crystal & system & method & remark & change in the vacuum level from the unmodified surface, with potentials aligned deep in the slab [eV] \\
\hline
initially bare hexagonal La2O3(0001), after adsorbing 5.8 HCl per nm² & 1.20 nm² cell & rev-vdW-DF2//r2SCAN+rVV10 & a rebuilt layer, which a real surface needn't reach & 1.09 \\
rearranged form of fluorinated α-Al2O3(1-102), with terminal F and bridging F, after adsorbing 1.6 HF per nm² & simulation cell with a 1.22 nm² cross-section parallel to the surface & RPBE//r2SCAN+rVV10 & a rebuilt layer, which a real surface needn't reach & 0.67 \\
Ge(111) whose top Ge atoms each carry one Cl, after 21.7 O per nm² have adsorbed & simulation cell with a 1.25 nm² cross-section parallel to the surface & r2SCAN+rVV10 & a rebuilt layer, which a real surface needn't reach; this method missed its lab check on level shifts & -0.38 \\
I-covered Si(111) at 1.3 I atoms/nm², starting from the clean (2×2) reconstruction with adatoms and rest atoms & simulation cell with a 1.53 nm² cross-section parallel to the surface & rev-vdW-DF2//r2SCAN+rVV10 & a rebuilt layer, which a real surface needn't reach; r2SCAN+rVV10 missed its lab check on level shifts & 0.10 \\
fluorinated monoclinic ZrO2(001) surface bearing 7.5 bridging F/nm², after 3.7 O/nm² were each substituted by 2 F & simulation cell with a 1.07 nm² cross-section parallel to the surface & r2SCAN+rVV10 & - & 1.32 \\
(111) surface of cubic bixbyite Y2O3, initially clean, after substitution of 2 Br for each of 3.1 O atoms per nm² & simulation cell with a 1.94 nm² cross-section parallel to the surface & rev-vdW-DF2//r2SCAN+rVV10 & a rebuilt layer, which a real surface needn't reach & 1.44 \\
rearranged configuration of a-Ta2O5 with surface OH after HCl adsorption at 3.1 molecules/nm² & simulation cell with a 1.27 nm² cross-section parallel to the surface & RPBE//r2SCAN+rVV10 & one patch of a glass that a learned potential made; the starting surface has a lower form & 1.14 \\
GaN(10-10) with one OH on each top Ga and one H on each top N, after 1.0 OH per nm² are replaced by Br & simulation cell with a 0.99 nm² cross-section parallel to the surface & rev-vdW-DF2//r2SCAN+rVV10 & - & 0.26 \\
surface obtained from bare rutile GeO2(110) by removing 0.9 O per nm² and incorporating 2 Br for every O lost & simulation cell with a 1.07 nm² cross-section parallel to the surface & rev-vdW-DF2//r2SCAN+rVV10 & sensitive to the slab's thickness & -0.11 \\
initially bare Cu2O(111), after adsorbing 4.8 HCl per nm² & 1.24 nm² cell & rev-vdW-DF2//r2SCAN+rVV10 & a rebuilt layer, which a real surface needn't reach & 0.76 \\
initially bare diamond(100), with symmetric dimers (2×1), after adsorbing 7.9 HF per nm² & simulation cell with a 1.01 nm² cross-section parallel to the surface & rev-vdW-DF2//r2SCAN+rVV10 & r2SCAN+rVV10 missed its lab check on level shifts; r2SCAN+rVV10's magnetism here may be an artefact & -0.37 \\
a rearranged form of bare β-Si3N4(0001), after adsorbing 4.0 H per nm² & 1.50 nm² cell & HSE06//r2SCAN+rVV10 & - & -1.00 \\
AlN(0001), with three F for every four top Al atoms, after replacing 4.0 N per nm² by 3 F each & simulation cell with a 1.00 nm² cross-section parallel to the surface & HSE06//r2SCAN+rVV10 & a rebuilt layer, which a real surface needn't reach; the polar slab has an unscreened field & 0.44 \\
4H-SiC(0001) with one H on each top Si atom, after adsorbing 12.2 H per nm² & simulation cell with a 0.98 nm² cross-section parallel to the surface & RPBE//r2SCAN+rVV10 & a rebuilt layer, which a real surface needn't reach; on the hexagonally stacked one of this polytype's two terraces; r2SCAN+rVV10 missed its lab check on level shifts & -0.54 \\
tetragonal SrTiO3(001) (SrO termination), clean at the outset, after O→Cl exchange of 7.4 O per nm² with 2 Cl per O removed & simulation cell with a 1.21 nm² cross-section parallel to the surface & r2SCAN+rVV10 & a rebuilt layer, which a real surface needn't reach & 4.30 \\
HBr/β-Ga2O3(010) (reconstructed, initially bare, HBr coverage 7.3 nm⁻²) & simulation cell with a 1.37 nm² cross-section parallel to the surface & RPBE//r2SCAN+rVV10 & a rebuilt layer, which a real surface needn't reach & 0.03 \\
initially bare (110)-oriented GaAs after a surface uptake of 0.7 × 10¹⁴ HBr/cm² & simulation cell with a 1.35 nm² cross-section parallel to the surface & RPBE//r2SCAN+rVV10 & r2SCAN+rVV10 missed its lab check on level shifts & 0.25 \\
fluorinated anatase TiO2(001) carrying 4.7 atop F per square nanometre, after uptake of 0.8 HF per square nanometre & simulation cell with a 1.28 nm² cross-section parallel to the surface & rev-vdW-DF2//r2SCAN+rVV10 & a rebuilt layer, which a real surface needn't reach & -0.17 \\